Crystal & Symmetry & System & Method & Result \\
\hline
As1 Ba1 F1 Mn1 & P4/nmm, no. 129 & - & r2SCAN & V/N 21.9 A^3/atom \\
Pd2In & Pnma & - & r2SCAN & median-to-maximum ratio of the plasma frequencies along the three principal axes 0.84; α$_{sol}$ (flat surface) 34 %; daylight transmittance at a film thickness of 10 nm 33 %; −Re(ε)/Im(ε) at a wavelength of 633 nm 0.66; reflectance at 633 nm 64 %; difference in %R between polarizations (λ = 633 nm) 5 points \\
Hg1 Mg2 S3 & Fdd2, no. 43 & temperature: 300 & HSE06 & lattice thermal conductivity (LTC) along the highest-LTC direction, HSE06-BTE, 300 K 2.49 W/(m·K); κ$_L$,avg (300 K, isotopically pure, BTE, HSE06) 2.29 W/(m·K); Γ$_{4ph}$/Γ$_{total}$ of heat-carrying modes (300 K, BTE, HSE06) 19.0 %; phonon mean free path at 50% cumulative lattice thermal conductivity at room temperature (BTE, HSE06) 62.5 nm; lattice thermal conductivity κ$_a$ at room temperature (Boltzmann transport, HSE06 hybrid functional) 1.99 W/(m·K); b-axis lattice thermal conductivity at room temperature (HSE06, phonon BTE) 2.30 W/(m·K) \\
AgAlCr4Se8 & F-43m & - & r2SCAN & enthalpy of formation -0.82 eV per atom \\